Simulation summary

Ta2O5 (space group Pmmn) | PBEsol | static dielectric constant 102 [experiment: Ta2O5 (phase not stated): static permittivity = 27 (293 K)]
SnGeSi6 (space group P-42m), +0.75% uniaxial strain along [110] | PET-OMat-S (machine-learned potential) | lowest optical phonon at the zone centre (negative if imaginary) 81.73 cm⁻¹